{"compound": "Ba₂TiTaO₆", "space_group": "P4/mmm, No. 123", "system": "lattice fixed to that of Pb₂TiTaO₆", "method": "SCAN", "computed band-gap energy [eV]": 0.00}
{"compound": "Tl3TaSe4", "space_group": "I-43m", "method": "GGA-PBEsol", "computed band-gap energy [eV]": 2.01}